At the transition-state theory on r²SCAN+rVV10 level, tetrakis(ethylmethylamido)hafnium adsorbed on a full inhibitor layer of butylphosphonic acid (bound by BuPO3H2 → PC4H10O3* + ½ H2; 5.7 per nm²) on bare Ru(0001) (1.57 nm² cell, gas at 10 Pa) (remark: not checked against measurements; the reference layer relaxed to a lower form; with estimated vibrations) shows a log10 θeq of the intact molecule at 250 °C, neglecting reactions of -9.9.